DFT results

At the DFT (PBEsol) level, the lithium zinc scandium oxide LiZn₂ScO₄ in I4̄2m shows a conduction-band effective mass of 0.40 mₑ.
At the DFT (PBEsol) level, the hafnium zirconium vanadium nitride Hf₃Zr₂VN₆ in P3m1 shows a DOS within ~0.4 eV of EF of 0.406 states/eV per atom.
At the PBEsol+DMFT level, Cr3NbTi2N6 in P3m1 shows a highest long-lived on-site d-electron moment in the paramagnetic (PM) phase of 2.376 μB and a max. d-shell μ_inst of 2.742 μB.
According to SOGGA11, the indium gallium aluminum antimonide InGa₂AlSb₄ in P4̄2m has a lowest optical phonon frequency at Γ (imaginary shown as negative) of -44.64 1/cm.
At the r2SCAN meta-GGA level, intermetallic TiRu₂Ni₃Al₄ in P4mm shows a ΔEf of -0.71 eV per atom.
At the MACE-MPA-0 (machine-learned potential) level, intermetallic TaW₅Mo in Fmm2 (under biaxial strain of -4.5% in the (001) plane) shows an E(ε) − E(0) of 127.7 meV atom⁻¹ and a mean in-plane normal stress in the tension-positive convention of -30.35 GPa.
At the HSE06 hybrid DFT level, the silver mercury fluoride AgHgF₅ in C2/m (in the CuHgF₅ lattice) shows a computed bandgap energy of 0.00 eV.
According to DFT (PBEsol), the strontium gold aluminum germanide SrAuAl₂Ge in I4mm (P = 1.5 GPa) has a computed bandgap energy of 0.00 eV.
According to r2SCAN meta-GGA, the manganese gold tin sulfide Mn₂AuSnS₄ in I4̄2m (remark: doubtful: it includes the strain energy of another functional's geometry) has a ΔEf of -0.55 eV per atom.
According to GFN1-xTB (tight binding), ramsdellite TiO₂ ([001] axis strained uniaxially by -2.4%) has an E(ε) − E(0) of 1.985 meV atom⁻¹ and a stress along the uniaxial loading direction (positive for tension) of -2.709 GPa.
At the MACE-MPA-0 (machine-learned potential) level, the strontium platinum silicide Sr₂Pt₄Si₃ in I4̄m2 shows a cell volume per atom of 19.9 Å^3/atom.
According to HSE06 hybrid DFT, the lithium magnesium iodide Li₂MgI₄ in Cmmm has a cell volume per atom of 30.8 Å^3/atom.